GaP (gallium(III) phosphide), antisite gallium on the phosphorus sublattice (Ga$_{\mathrm{P}}$), charge 0, spin 1, about C3v symmetry, nucleus: Ga with 4 P at 2.35 to 2.36 Å, 6.05 Å from the atom with the most spin, mean of 3 alike; DD-PBE0 on HSE06 geometries (remark: the ground state is unsure); N↑ − N↓ in the atom's Voronoi cell 0.010 electrons
amorphous-state HfF$_{4}$, ligand transfer F* + HBr → Br* + HF, which hands Br to a top Hf atom (originally bonded to 6 F), 1.39 nm² cell; transition-state theory on ωB97M-V//r²SCAN+rVV10 (remark: r2SCAN+rVV10 missed its lab check on barriers; one site of one small amorphous model; the products lie above the transition state); log10 of the rate in s⁻¹ at which a free site reacts over the barrier with the gas at 1 Torr, 150 °C 2.1; log10 of the rate in s⁻¹ at which a free site reacts over the barrier with the gas at 1 Torr, 250 °C 2.1; log10 of the rate in s⁻¹ at which a free site reacts over the barrier with the gas at 1 Torr, 350 °C 2.2; log10 k (k in s⁻¹) at 150 °C, starting from the adsorbed state 7.9; log10 k (k in s⁻¹) at 250 °C, starting from the adsorbed state 8.8; log10 k (k in s⁻¹) at 350 °C, starting from the adsorbed state 9.5